First-principles data

isolated W adatom on Ru(0001) covered with 0.25 ML of N by DFT (PBEsol) (remark: the added element's arrangement is assumed) → distance to the closest Ru atom at the transition state for the easiest surface hop 2.32 Å, vertical distance above the clean surface's outermost atom at the saddle of the minimum-barrier hop 0.70 Å, Bader charge at the saddle point for the most favorable hop 0.68 e, abs(μ<sub>spin</sub>) on the adatom (Hirshfeld, easiest-hop saddle) 0.00 μ_B